{"compound": "monoclinic HfO2(001) surface after amination, with 3.8 bridging NH2 per nm² and 3.8 bridging OH per nm²", "system": "band of the scissor of NH2 bonded to two Hf (one mode per cell) at the reacting site after the step N-H* + MoO2Cl2 → N-MoO2Cl* + HCl, 1.1 nm² surface cell", "method": "PBEsol", "remark": "such values missed their lab check in r2SCAN+rVV10; the product may have lower forms", "vibrational frequency in the harmonic approximation [cm^-1]": 1493}
{"compound": "bare Ru(0001)", "system": "band of the antisymmetric deformation of CH3 bonded to N (mixed with the umbrella of CH3 bonded to N; the higher in wavenumber of 2 such; 2 modes per cell) at the reacting site after the step SiMe3* → SiMe2* + Me* (earlier: SiMe3(NMe2) dissociates at its bond to NMe2), 1.0 nm² cell", "method": "PBEsol", "remark": "such values missed their lab check in r2SCAN+rVV10; the product may have lower forms", "intensity-weighted ⟨ν̃_harm⟩ [cm^-1]": 1427}
{"compound": "SiO2(101) (α-cristobalite, 4.9 single silanols/nm²)", "system": "band of the Si-O stretch of OH bonded to Hf and Si (one mode per cell) at the reacting site after the step Hf-O-H* + GaMe3 → Hf-O-GaMe2* + CH4 (earlier: HfCl4 binds at O-H and loses Cl as HCl, then H2O replaces the grafted group's Cl with OH, releasing HCl (three times)), 1.6 nm² surface cell", "method": "r²SCAN+rVV10", "remark": "such values missed their lab check in r2SCAN+rVV10; the product may have lower forms", "vibrational frequency in the harmonic approximation [cm^-1]": 848, "harmonic frequency with H replaced by D [cm^-1]": 861}
{"compound": "clean Mo(110)", "system": "band of the antisymmetric C-H stretch of CH3 bonded to three Mo (one mode per cell) at the reacting site after the step AlMe2(OiPr) → AlMe(OiPr)* + Me*, 1.1 nm² surface cell", "method": "r²SCAN+rVV10", "remark": "such values missed their lab check in r2SCAN+rVV10; the product may have lower forms", "vibrational frequency in the harmonic approximation [cm^-1]": 2760, "Morse-estimated fundamental ν_01 [cm^-1]": 2617, "harmonic frequency with H replaced by D [cm^-1]": 2035}
{"compound": "a-InGaZnO4 (6.9 OH/nm²)", "system": "band of the O-H stretch of OH bonded to Ga (one mode per cell) at the reacting site before the step O-HfCl3* + H2O → O-HfCl2(OH)* + HCl (earlier: HfCl4 binds at O-H and loses Cl as HCl), 1.2 nm² surface cell", "method": "rev-vdW-DF2", "remark": "such values missed their lab check in r2SCAN+rVV10; one small patch, and a learned potential made the glass; other bonds also changed, which the equation doesn't show", "vibrational frequency in the harmonic approximation [cm^-1]": 3665}
{"compound": "β-phase Si3N4 (0001) surface with areal densities of 6.0 NH2/nm² and 6.0 NH/nm²", "system": "band of the Si-N stretch of NH2 bonded to Si (mixed with the motion of the slab's own bonds; 6 modes per cell) at the reacting site before the step N-MoF5* + N2H4 → N-MoF4(NHNH2)* + HF (earlier: MoF6 binds at N-H and loses F as HF; one surface proton had also moved), 1.5 nm² surface cell", "method": "r²SCAN+rVV10", "remark": "such values missed their lab check in r2SCAN+rVV10; less sure, as it couples to atoms that were held", "intensity-weighted ⟨ν̃_harm⟩ [cm^-1]": 870, "harmonic frequency with H replaced by D [cm^-1]": 826}
{"compound": "H-passivated Si(100)-2×1 surface made up of H–Si–Si–H dimers", "system": "band of the symmetric N-C stretch of CH3 bonded to N (mixed with the rock of CH3 bonded to N; one mode per cell) at the reacting site after the step Si-H* + Mo(NtBu)2(NMe2)2 → Si-Mo(NtBu)2(NMe2)* + HNMe2, 1.2 nm² surface cell", "method": "rev-vdW-DF2", "remark": "the product may have lower forms", "vibrational frequency in the harmonic approximation [cm^-1]": 953}
{"compound": "hydroxylated MgO(111) at a bridging-OH coverage of 13.1 per nm²", "system": "band of the Mo-O stretch of O bonded to three Mg and Mo (mixed with the symmetric Mg-O stretch of O bonded to three Mg and Mo; skeletal bend at Mg bonded to six O; one mode per cell) at the reacting site after the step O-H* + MoO2Cl2 → O-MoO2Cl* + HCl, 0.9 nm² surface cell", "method": "r²SCAN+rVV10", "remark": "such values missed their lab check in r2SCAN+rVV10; the product may have lower forms", "vibrational frequency in the harmonic approximation [cm^-1]": 761, "harmonic frequency with H replaced by D [cm^-1]": 767}
{"compound": "zinc-blende InP", "space_group": "F-43m", "system": "Be on In's site next to Sn on In's site, charge 0, Cs symmetry, local vibrational mode: the highest of 6", "method": "r2SCAN", "vibrational frequency in the harmonic approximation [cm^-1]": 461, "vibrational wavenumber in the harmonic approximation using a cell with 64 sites and a single k point [cm^-1]": 475}
{"compound": "gallium(III) arsenide", "system": "Se_As-Si_As, charge 0, Cs symmetry, local vibrational mode: the 2nd highest of 3", "method": "r2SCAN", "vibrational frequency in the harmonic approximation [cm^-1]": 400, "vibrational wavenumber in the harmonic approximation using a cell with 64 sites and a single k point [cm^-1]": 404, "harmonic vibrational frequency with silicon-30 substituted for the defect's silicon-28 atom [cm^-1]": 389}
{"compound": "AlN(10-10) with NH2 and H coadsorbed one per site on all first-layer Al and N atoms respectively", "system": "band of the Al-N stretch of NH2 bonded to Al (one mode per cell) at the reacting site after the step N-H* + Hf(NEtMe)4 → N-Hf(NEtMe)3* + HNEtMe, 0.9 nm² surface cell", "method": "PBEsol", "remark": "the product may have lower forms", "vibrational frequency in the harmonic approximation [cm^-1]": 700}
{"compound": "zinc(II) oxide", "system": "P_O center, charge 0, Cs symmetry, local vibrational mode: the highest of 3, in a phonon gap", "method": "PBEsol at r²SCAN's lattice", "remark": "its lab check passed, but had no case like this; may depend on the cell's size and k-points", "vibrational frequency in the harmonic approximation [cm^-1]": 345}